monoclinic HfO2 (P21/c), Sn on Hf's site next to interstitial N, charge +1, C1 symmetry | HSE06 at r²SCAN's lattice | bond length N-O (the shortest at the defect): 1.428 Å
ordered Hf₀.₅Zr₀.₅O₂ (Pc), nitrogen–vacancy defect pair (N_{O}–V_{O}), polar o-phase, alternating Hf/Zr (001) layers, q = +3, 3-coordinate O site, defect point group C1 | HSE06 at r²SCAN's lattice | bond length N-O (at the defect): 1.484 Å
InGaZnO4 (P2/m), interstitial N, Ga and Zn ordered in rows, charge 0, C1 but nearly Cs symmetry | RPBE at r²SCAN's lattice | bond length N-O (at the defect): 1.352 Å
wurtzite zinc monoxide (P6₃mc), nitrogen interstitial (Nᵢ), q = +1, point group Cs | DFT-r2SCAN | bond length N-O (at the defect): 1.259 Å | net spin moment: 2 μB
bixbyite diindium trioxide (Ia3̄), nitrogen interstitial (Nᵢ), charge state 0, C1 symmetry | PBEsol at r²SCAN's lattice | bond length N-O (at the defect): 1.343 Å
alpha-aluminum(III) oxide, nitrogen interstitial (Nᵢ), charge state 0, C1 symmetry | PBEsol at r²SCAN's lattice | bond length N-O (at the defect): 1.334 Å